Calculated properties

With harmonic transition-state theory on rev-vdW-DF2, we obtain for the reaction Ti(CH3CH(CH3)OH)(CH3CH(CH3)O)3(NH2)* → Ti(CH3CH(CH3)O)3(NH2)* + CH3CH(CH3)OH* on N/Ti-terminated TiN(100) (remark: this method missed its lab check on barriers) a lg(k$_{fwd}$/s⁻¹) at 200 °C of 6.8, a lg(k$_{fwd}$/s⁻¹) at 300 °C of 8.0, a lg(k$_{fwd}$/s⁻¹) at 400 °C of 8.9 and a common logarithm of the rate constant of the back reaction in s⁻¹ per site, at 300 °C and unit coverages of 4.5. Calculations on the reaction Ru(dmbd)(CO)3 → Ru(CO)3* + dmbd* (Ru(dmbd)(CO)3 = tricarbonyl(2,3-dimethylbutadiene)ruthenium) at a full inhibitor layer of 3-hexyne (bound by hexyne → C6H9* + ½ H2; 2.7 per nm²), less one molecule per cell, on clean Cu(111) (1.48 nm² supercell) with rev-vdW-DF2//r2SCAN+rVV10 (remark: not checked against measurements; the inhibitors move aside, over an unknown barrier) yield an energy change of reaction from isolated reactants to adsorbed products of -0.64 eV. With optB88-vdW//rev-vdW-DF2, we obtain for the surface reaction AlH$_3$_ads → AlH$_2$_ads + H_ads on RhAl(110), Al/Rh termination (remark: this method puts whole depositions too far uphill) a ΔE of reaction with adsorbates at infinite separation of -0.11 eV. With optB88-vdW//rev-vdW-DF2, we obtain for the surface reaction SiBr$_2$N(CH$_3$)$_2$(ad) → N(CH$_3$)$_2$(ad) + SiBr$_2$(ad) on Si-terminated MoSi$_2$(10-11) (hexagonal phase) (remark: not checked against measurements) a ΔE of reaction with adsorbates at infinite separation of -0.23 eV. With r2SCAN+rVV10, we obtain for polar orthorhombic (Pca21) Hf0.5Zr0.5O2 with La on 6.25% of the cation sites and Ta on 6.25% of the cation sites (stress-free, one quasi-random Hf14Zr14La2Ta2O64 cell, lowest unconstrained path found for polarization reversal in 32 formula units) a volume per cation at the transition state of 34.25 Å³ and a calculated electronic band gap (at the transition state) of 4.25 eV. With harmonic transition-state theory on optB88-vdW//rev-vdW-DF2, we obtain for cyclo[CCCH(O)CHCHCH]* → CCHCHCHCH(C)O* on Ru(10-11) (remark: the same calculation in rev-vdW-DF2 missed its lab check on barriers) a lg(k$_{fwd}$/s⁻¹) at 200 °C of 2.9, a lg(k$_{fwd}$/s⁻¹) at 300 °C of 4.7, a lg(k$_{fwd}$/s⁻¹) at 400 °C of 6.0 and a decadic logarithm of the backward rate coefficient in s⁻¹ at 300 °C of 2.6. Calculations on a vacancy of O next to a vacancy of O in monoclinic ZrO2 (P21/c) (charge -1, spin 1/2, on the O site with 4 Zr at a mean 2.21 Å and the O site with 4 Zr at a mean 2.21 Å, about Ci symmetry, nucleus: O with 3 Zr at 2.06 to 2.12 Å, 2.06 Å from the atom with the most spin, mean of 2 alike) with r2SCAN on HSE06 geometries (remark: the sign means little, as η is near 1) yield a ¹⁷O quadrupole coupling constant of -0.53 MHz. With DFT-HSE06, we obtain for BaPtAs$_2$ (Cmcm, orthorhombic) (after r2SCAN structural relaxation, unit cell with c < a < b) a ballistic-limit conductance per cross-sectional area, current crossing the (111) plane of 0.395 ×10¹⁵ S/m². With r2SCAN ΔSCF on r2SCAN+rVV10 geometries, we obtain for a surface Ru atom (bonded to 6 Al and 4 Ru, and to I of the adsorbate; level with the adsorbate-free surface's top heavy atom; one of 6 alike) beside reacted TiI4 (split into I3Ti (on Al and Ru) and I (on Al and Ru)) on clean (110) surface of RuAl (coverage = 1.00/nm2) (remark: its lab check passed, but had no case like this; other products may be lower) an E$_B$(Ru 3d5/2) − E$_B$(substrate Ru 3d5/2) of -0.12 eV, a Ru 3d5/2 CLS in the initial-state approximation, relative to the substrate peak of 0.00 eV and a core-hole screening contribution to the Ru 3d5/2 BE shift relative to the substrate signal of -0.12 eV. With HISS, we obtain for one Cl atom replacing one O atom in amorphous In-Ga-Zn oxide (In:Ga:Zn atomic ratio 1:3:6) (Fermi level at the CB minimum, reservoirs ½Cl$_2$ and ½O$_2$) (remark: a learned potential made the glass; not checked against measurements) a site-to-site standard deviation of the formation energy in charge state +1 of 0.83 eV. With HSE06 on r2SCAN geometries, we obtain for an O atom (bonded to 1 In, 1 Ga and 1 Zn; to 1 In, 1 Ga and 2 Zn without the defect; 2.83 Å from the defect) at an O vacancy (charge +2; the missing O was bonded to 3 In and 1 Zn; nearest metals In at 2.2 Å, In at 2.4 Å, Zn at 2.5 Å, In at 2.5 Å and Zn at 3.1 Å) in amorphous InGaZnO$_4$ (a-InGaZnO$_4$) (remark: such values missed their lab check; a learned potential made the glass) a NQCC C_Q for ¹⁷O of 4.88 MHz. Calculations on the surface reaction CH$_2$NH_ads → CHNH_ads + H_ads on CoAl(110), Al/Co termination with optB88-vdW//rev-vdW-DF2 (remark: not checked against measurements) yield a ΔE of reaction with adsorbates at infinite separation of -0.50 eV. With PBE0-D3(BJ) on r2SCAN+rVV10 geometries, we obtain for one Kr atom in non-crystalline Si$_4$O$_5$N$_2$ (at the bottleneck of one simulation cell, within a ring of 6 Si, 3 N and 3 O, centered 1.98 Å from the nearest atom of the unperturbed glass, shortest contact Kr···O 2.69 Å) (remark: not checked against measurements; a learned potential made the glass) a permeation barrier (highest point on the lowest-barrier path through the glass, relative to the free gas) of 2.47 eV and a diffusion activation energy E$_D$ (maximum along the most favourable pathway through the glass, measured from the most stable site) of 2.74 eV. Calculations on HNEt2 adsorbed on bare C54-TiSi2(001) (molecularly adsorbed at 0.64 per nm²) with r2SCAN+rVV10 (remark: the thin slab distorts; the surface is metastable, as it has a lower form) yield a Bader charge on the adsorbate (net, positive for electron loss) of -0.02 e and an adsorbate-induced work-function shift, Δφ of -0.61 eV. Calculations on the initial uptake of MoCl5 after the inhibitor tris(dimethylamino)(methyl)silane (100 Pa; a full layer wherever it stays) on clean Mo(110) vs. amorphous SiO$_2$ with 4.1 OH/nm² (10 Pa precursor partial pressure) with transition-state theory on rev-vdW-DF2//r2SCAN+rVV10 (no better than guessing on published processes) (remark: this method missed its lab check on sticking probabilities; first steps on ideal surfaces, not a film's selectivity; one patch of a glass that a learned potential made; the limits are for a further step that takes 1 s or no time; the slab has a lower form; this approach missed its lab check on selectivity; uptake on Mo(110) may be too high; uptake on SiO2 is rough) yield a minimum log10 ratio of the uptake rate on Mo(110) to that on SiO$_2$ at 400 °C of 3.6 and an upper end of the range of log10(rate on Mo(110) / rate on SiO$_2$) for uptake at 400 °C of 4.9. Calculations on N on O's site in amorphous In-Ga-Zn oxide (In:Ga:Zn = 2:1:3) (at an O site originally bonded to In at 2.19 Å, In at 2.22 Å, In at 2.23 Å, In at 2.25 Å) with DFT-HSE06 (remark: a learned potential made the glass; not checked against measurements, and a related check on crystals missed; the RPA puts such levels lower in energy; one site in one model) yield an E$_c$ − ε(+1/-1) of 0.75 eV. With LAK, we obtain for SrAlGe (P-6m2, hexagonal) (r²SCAN geometry) (remark: the lattice has imaginary phonons at 295 K in one or more functionals) an average carrier speed at the Fermi level of 6.60 ×10⁵ m/s. With PBEsol (partly with r2SCAN force constants) + T-matrix and Boltzmann transport, we obtain for a Nb-for-C substitution in 4H-carborundum (4H structure, Nb displaced from the quasi-cubic C site on relaxation, defect charge +2, 1 unpaired spin, no electron-phonon scattering, orientational average) (remark: the same calculation in r2SCAN missed its lab check on dopants that give free carriers; the defect's scattering is probably a little low; leaves out scattering by the defect's spin or reorientation; rough, as it's largely extrapolated to long waves; from a small supercell, whose images affect the defect strongly) a phonon thermal conductivity at 300 K and a defect density of 1 × 10²¹ cm⁻³ of 45.5 W/m-K. With r2SCAN+rVV10, we obtain for rutile TiO$_2$ with 2 Ti replaced by Nd and 1 oxygen vacancy in a supercell of 16 formula units (lowest-energy configuration found, zero stress, space group P1) (remark: not checked against measurements; the rutile cell is partly reconstructed; the rutile cell can't hold a distortion that may lower it) an ECoN(Nd) of 6.3, a largest deviation of Nd from its ideal lattice site of 0.47 angstrom and a largest deviation of O from its ideal lattice site of 0.68 angstrom. Calculations on gaseous ZrCpH⁻ (quartet, anion of: (cyclopentadienyl)hydridozirconium) with ωB97X-D3(BJ) (remark: a ground state's spin is unsure) yield a zero-point energy correction of 2.328 eV. Calculations on Mo(CO)* on N-precovered Mo(110), 10.7 N nm⁻² (surface cell area 1.12 nm²) with optB88-vdW//rev-vdW-DF2 (remark: the same calculation in rev-vdW-DF2 missed its lab check on clean surfaces; the surface itself rearranges; the layer has a lower arrangement that the search missed) yield a ΔE$_{form}$ (ref. Mo(s), CH$_4$(g), H$_2$O(g), H$_2$(g)) of 0.78 eV and an adsorption energy penalty vs. the clean surface (positive = weaker binding) of -0.81 eV. With r2SCAN on r2SCAN+rVV10 geometries, we obtain for a C atom (bonded to 2 F and C, and to Si of the surface; one of 2 alike) of intact adsorbed hexafluorobutadiene on bare CoSi2(111), ending in a Si-Co-Si trilayer (coverage 0.91 per nm²) (remark: at best metastable, as a reacted form is lower) a net Bader charge of the carbon atom in the ground state of 0.71 e, a Bader atomic charge q(C) in the core-hole final state, hole charge counted of 0.04 e and an increase in the adsorbate's Bader electron population with the core hole (an overestimate of the charge transfer) of 0.55. Calculations on the unimolecular decomposition Si(SiH$_3$)F$_3$⁻ → SiH$_3$ + SiF$_3$⁻ in vacuum with ωB97M-V//ωB97X-D3(BJ) (remark: not checked against measurements; the ion is at best metastable) yield a fragmentation energy at 0 K of 1.03 eV. Calculations on a Se vacancy with added 2 H near the interface of amorphous HfO2 on monolayer WSe2 (1.6 Å into the monolayer WSe2 from interface 1) with HSE06+D3(BJ) (remark: one site in one model; not checked against measurements) yield an E$_B$ (positive = exothermic binding) from 2 atomic H, same charge 0 on both sides of the reaction of 5.34 eV, an E$_B$ (positive = exothermic binding) from 2 atomic H, same charge -1 on both sides of the reaction of 5.37 eV, an E$_B$ (positive = exothermic binding) from 2 atomic H, same charge -2 on both sides of the reaction of 5.27 eV, a binding energy (positive if bound) relative to 2 free H atoms (Fermi level at the VBM of monolayer WSe2) of 6.36 eV, a binding energy (positive if bound) relative to 2 free H atoms (Fermi level at mid-gap of monolayer WSe2) of 5.34 eV and a binding energy (positive if bound) relative to 2 free H atoms (Fermi level at the CBM of monolayer WSe2) of 5.28 eV.